Computed values

[r²SCAN] amorphous Ga-Zn-O with Ga:Zn = 1:5, Zn atom (bonded to 5 O; to 4 O without the defect; 3.99 Å from the defect) at interstitial H (charge -1; as a hydroxyl; nearest metals Zn at 2.3 Å, Zn at 2.4 Å, Zn at 2.6 Å, Ga at 2.6 Å and Zn at 2.6 Å) (remark: such values missed their lab check; a learned potential made the glass; metals trap two of the electrons, and in HSE06 such forms are almost never as stable as charge +1; includes a lasting rearrangement of the glass): quadrupole coupling C_Q of ⁶⁷Zn = -25.5 MHz, field-gradient asymmetry η = 0.42
[LAK on r²SCAN geometries] amorphous Ga-Zn-O with Ga:Zn = 1:2, Zn atom (bonded to 4 O; 3.38 Å from the defect) at an O vacancy (charge 0; the missing O was bonded to 1 Ga and 3 Zn; nearest metals Ga at 1.4 Å, Zn at 1.6 Å, Zn at 2.2 Å, Zn at 2.3 Å and Zn at 3.2 Å) (remark: such values missed their lab check; a learned potential made the glass): quadrupole coupling C_Q of ⁶⁷Zn = 9.0 MHz
[HSE06 on r²SCAN geometries] amorphous In-Zn-O with In:Zn = 1:2, Zn atom (bonded to 4 O at 1.95 to 2.01 Å), pristine, quenched model 5 (remark: such values missed their lab check; a learned potential made the glass): quadrupole coupling C_Q of ⁶⁷Zn = 7.4 MHz
[LAK on r²SCAN geometries] amorphous Ga-Zn-O with Ga:Zn = 2:1, Zn atom (bonded to 4 O; 3.95 Å from the defect) at an O vacancy (charge +2; the missing O was bonded to 2 Ga and 1 Zn; nearest metals Ga at 2.1 Å, Zn at 2.1 Å, Ga at 2.5 Å, Zn at 2.8 Å and Ga at 3.1 Å) (remark: such values missed their lab check; a learned potential made the glass; includes a lasting rearrangement of the glass): quadrupole coupling C_Q of ⁶⁷Zn = -19.4 MHz
[r²SCAN] amorphous In-Ga-Zn oxide (In:Ga:Zn = 2:3:1), Zn atom (bonded to 4 O; to 5 O without the defect; 2.34 Å from the defect) at an O vacancy holding one H (charge +1; as H on metal; the missing O was bonded to 2 In, 1 Ga and 1 Zn; nearest metals Ga at 2.1 Å, In at 2.2 Å, Zn at 2.3 Å, In at 2.9 Å and Ga at 3.5 Å) (remark: such values missed their lab check; a learned potential made the glass): quadrupole coupling C_Q of ⁶⁷Zn = 26.2 MHz, field-gradient asymmetry η = 0.84
[HSE06 on r²SCAN geometries] amorphous In-Zn oxide (In:Zn = 2:1), Zn atom (bonded to 5 O at 1.93 to 2.24 Å), defect-free, quenched sample 7 (remark: such values missed their lab check; a learned potential made the glass): quadrupole coupling C_Q of ⁶⁷Zn = -22.4 MHz
[HSE06 on r²SCAN geometries] amorphous Ga-Zn-O with Ga:Zn = 1:1, Zn atom (bonded to 4 O; 3.71 Å from the defect) at an O vacancy (charge +2; the missing O was bonded to 2 Ga and 1 Zn; nearest metals Ga at 3.0 Å, Zn at 3.0 Å, Ga at 3.0 Å, Ga at 3.0 Å and Ga at 3.7 Å) (remark: such values missed their lab check; a learned potential made the glass; includes a lasting rearrangement of the glass): quadrupole coupling C_Q of ⁶⁷Zn = 17.9 MHz
[r²SCAN] amorphous mixed oxide of indium, gallium and zinc in the atomic proportions 1:3:6, Zn atom (bonded to 4 O; 3.55 Å from the defect) at an O vacancy holding one H (charge +1; as H on metal; the missing O was bonded to 4 Zn; nearest metals Zn at 1.8 Å, Zn at 2.1 Å, Zn at 2.7 Å, Zn at 2.8 Å and Ga at 3.5 Å) (remark: such values missed their lab check; a learned potential made the glass): quadrupole coupling C_Q of ⁶⁷Zn = 17.4 MHz, field-gradient asymmetry η = 0.40